Computed values

Calculations on BaO$_5$Sn$_2$ (Cmmm) with a calculation of effective masses (r2SCAN on HSE06's structure, without spin-orbit coupling) yield an average hole effective mass of 4.04 m0, a DOS effective mass of electrons m$_{de}$ of 0.22 m0, a m*$_e$ along the lightest axis of 0.20 m0, a maximum directional electron effective mass of 0.25 m0, an energy of the next band above the CBM at the same k-point, relative to the CBM of 3.39 eV and a DOS effective mass m$_d$* for holes of 7.53 m0.

Calculations on AgLuSe$_2$ (P-42$_1$m) with r2SCAN, averaged at 300 K yield an average hole effective mass of 0.56 m0.